KTeF$_{5}$ [#129]; r2SCAN; calculated density 3.78 g/cm³; ΔE vs. competing phases 6 meV/atom; cohesive energy per atom 3.64 eV per atom; vs measured: KTeF5 (Pbcm): density 3.547 g/cm³ (single crystal, 298 K, X-ray density)
GaSb containing 10^20.7 Be atoms/cm³, grown at 700 °C and anion richness 1 (0 = anion-poor, 1 = anion-rich); HSE (33% exact exchange) with Kumagai-Oba correction; acceptor ionization energy 0.0107 eV
Co$_{2}$BeO$_{4}$ [#62]; r2SCAN; ΔE$_{f}$ -1.8 eV per atom
KClF$_{6}$ [#166]; r2SCAN; calculated density 2.73 g/cm³; ΔE vs. competing phases -36 meV/atom; cohesive energy per atom 2.19 eV per atom
TlSbO$_{3}$ [#163], (0001) facet; r²SCAN+rVV10; ionization energy (IE) calculated with a semilocal XC functional 5.29 eV; semilocal EA 2.56 eV
RbTa(BO3)2 [R-3]; PET-OMat, on slabs that it relaxed and DFT didn't; weighted surface energy of the Wulff shape (slabs relaxed by MLIP only) 0.51 J m-2; fraction of the equilibrium crystal shape covered by its dominant {hkl} family, from slabs relaxed only with a machine-learning potential 52 %; Wulff shape flatness (slabs relaxed with an MLIP only) 3.33; elongation ratio of the Wulff construction (ML-potential-relaxed slabs, no DFT relaxation) 1; sphericity of the equilibrium crystal shape (MLIP-only slab relaxation) 0.73
YZrGe [I4/mmm]; r²SCAN+rVV10; magnetic moment per atom 0.2 μB/atom
IrSeI [#216]; HSE06+D3; magnetic moment per atom 0.0 μB/atom
GeAs$_{2}$Te$_{4}$ [#166]; r²SCAN+rVV10; magnetic moment per atom 0.0 μB/atom
BaCdO2 [Pnma]; r2SCAN; magnetic moment per atom 0.0 μB/atom
K5AlS4 [I-4]; r2SCAN; atomic volume 32 Å3/atom
PbSr$_{3}$ [#221], (110) facet; PBE; surface energy 0.3 J m-2
CaBe2Ge2-type Ir$_{2}$YSi$_{2}$, compare: structure; PBEsol against the same structure; PBEsol total energy minus that of the lower structure in the attempt's report 29 meV/atom
V$_{2}$ThHgO$_{8}$ [#119]; r²SCAN+rVV10; atomic volume 14 Å3/atom
SrZnOSe [P63mc]; r2SCAN; atomic volume 21 Å3/atom
PtLaP [#109], (105) facet; r²SCAN+rVV10; surface energy 1.4 J m-2